First-principles data

| formula | system | method | remark | reaction energy per molecule, averaged over the layer [eV] | adsorption reaction energy of the weakest-bound molecule in the layer (negative = exothermic) [eV] |
|---|---|---|---|---|---|
| β-Si3N4(0001) with 6.0 OH/nm² and 6.0 NH/nm² | full inhibitor layer of butanal (bound by butanal + H* → C4H9O*), inhibitor coverage 6.0 nm⁻² (molecules), 1.50 nm² cell | optB88-vdW//r2SCAN+rVV10 | r2SCAN+rVV10 missed its lab check on layers' densities and losses; the slab has a lower form; this layer may not form | -0.72 | -0.49 |
| amorphous TiO2 surface with an OH density of 4.1 nm⁻² | full inhibitor layer of bis(dimethylamino)dimethylsilane (bound by SiMe2(NMe2)2 + H* → SiC4H12N* + C2H7N), inhibitor coverage 2.0 nm⁻² (molecules), 1.46 nm² cell | r2SCAN+rVV10 | this method missed its lab check on layers' densities and losses; one patch of a glass that a learned potential made | -1.31 | -1.12 |
| clean copper (111) surface | full inhibitor layer of pinacolborane (bound by HBpin → BC6H12O2* + ½ H2), inhibitor coverage 2.7 nm⁻² (molecules), 1.48 nm² cell | rev-vdW-DF2//r2SCAN+rVV10 | r2SCAN+rVV10 missed its lab check on layers' densities and losses | -0.25 | -0.23 |
| clean tungsten (110) surface | full inhibitor layer of acetic acid (bound by AcOH → C2H3O2* + ½ H2), inhibitor coverage 7.4 nm⁻² (molecules), 1.48 nm² cell | optB88-vdW//r2SCAN+rVV10 | r2SCAN+rVV10 missed its lab check on layers' densities and losses | -2.19 | -0.67 |
| bare C54-TiSi2(001) slab | full inhibitor layer of bis(dimethylamino)dimethylsilane (bound by SiMe2(NMe2)2 → SiC4H12N* + C2H6N*), inhibitor coverage 1.3 nm⁻² (molecules), 1.57 nm² cell | rev-vdW-DF2//r2SCAN+rVV10 | r2SCAN+rVV10 missed its lab check on layers' densities and losses; the slab has a lower form | -2.08 | -2.09 |
| amorphous HfO2 surface with an OH density of 6.7 nm⁻² | full inhibitor layer of trimethylamine (bound by NMe3 → NMe3*), inhibitor coverage 1.7 nm⁻² (molecules), 1.19 nm² cell | optB88-vdW//r2SCAN+rVV10 | r2SCAN+rVV10 missed its lab check on layers' densities and losses; one more molecule would fit; one patch of a glass that a learned potential made; this layer may not form | -0.98 | -0.76 |
| clean ruthenium (0001) surface | full inhibitor layer of pinacolborane (bound by HBpin → BC6H12O2* + ½ H2), inhibitor coverage 2.5 nm⁻² (molecules), 1.57 nm² cell | optB88-vdW//r2SCAN+rVV10 | r2SCAN+rVV10 missed its lab check on layers' densities and losses | -1.03 | -0.85 |
| bare TiN(100) surface | full inhibitor layer of isopropanol (bound by iPrOH → C3H7O* + ½ H2), inhibitor coverage 5.0 nm⁻² (molecules), 1.78 nm² cell | RPBE//r2SCAN+rVV10 | r2SCAN+rVV10 missed its lab check on layers' densities and losses; its electronic state is in doubt | -0.19 | 0.56 |
| amorphous SiO2 surface with an OH density of 4.1 nm⁻² | full inhibitor layer of ethanol (bound by EtOH + OH* → C2H5O* + H2O), inhibitor coverage 3.4 nm⁻² (molecules), 1.45 nm² cell | r2SCAN+rVV10 | this method missed its lab check on layers' densities and losses; one patch of a glass that a learned potential made; the slab has a lower form; this layer may not form | -0.10 | 0.02 |
| bare Pt(111) | full inhibitor layer of acetic acid (bound by AcOH → C2H3O2* + ½ H2), 1.67 nm² cell, 7.2 molecules per nm² | rev-vdW-DF2//r2SCAN+rVV10 | r2SCAN+rVV10 missed its lab check on layers' densities and losses | -0.26 | -0.08 |
| amorphous Al2O3 with 7.2 OH per nm² | full inhibitor layer of hexanethiol (bound by HexSH + OH* → C6H13S* + H2O), 1.11 nm² cell, 4.5 molecules per nm² | r2SCAN+rVV10 | this method missed its lab check on layers' densities and losses; one patch of a glass that a learned potential made; the slab has a lower form | -0.03 | -0.07 |
| OH-terminated a-WO3 (4.1 OH/nm²) as a model for tungsten native oxide | full inhibitor layer of pyridine (bound by pyridine + H* → C5H6N*), inhibitor coverage 1.4 nm⁻² (molecules), 1.46 nm² cell | optB88-vdW//r2SCAN+rVV10 | r2SCAN+rVV10 missed its lab check on layers' densities and losses; one more molecule would fit; one patch of a glass that a learned potential made; this layer may not form | -1.33 | -1.21 |
| clean molybdenum (110) surface | full inhibitor layer of 1,3-dimethylimidazol-2-ylidene (bound by IMe → C5H7N2* + ½ H2), inhibitor coverage 2.6 nm⁻² (molecules), 1.54 nm² cell | optB88-vdW//r2SCAN+rVV10 | r2SCAN+rVV10 missed its lab check on layers' densities and losses | -2.42 | -1.83 |
| amorphous MoO3 with an OH density of 4.1 nm⁻², as a model of native Mo oxide | full inhibitor layer of 3-hexyne (bound by hexyne + H* → C6H11*), inhibitor coverage 2.7 nm⁻² (molecules), 1.46 nm² cell | r2SCAN+rVV10 | this method missed its lab check on layers' densities and losses; one patch of a glass that a learned potential made | -1.73 | -1.59 |
| (2×1)-reconstructed Si(100) with each dimer capped by one OH and one H (OH groups all on the same side of the row) | full inhibitor layer of (dimethylamino)trimethylsilane (bound by SiMe3(NMe2) + H* → SiC3H9* + C2H7N), inhibitor coverage 3.4 nm⁻² (molecules), 1.18 nm² cell | ωB97M-V//r2SCAN+rVV10 | r2SCAN+rVV10 missed its lab check on layers' densities and losses | -0.99 | -1.07 |
| amorphous InGaZnO4 surface with an OH density of 6.9 nm⁻² | full inhibitor layer of (dimethylamino)trimethylsilane (bound by SiMe3(NMe2) + H* → SiC3H9* + C2H7N), inhibitor coverage 3.4 nm⁻² (molecules), 1.16 nm² cell | rev-vdW-DF2//r2SCAN+rVV10 | r2SCAN+rVV10 missed its lab check on layers' densities and losses; one patch of a glass that a learned potential made; the slab has a lower form | -0.76 | -0.38 |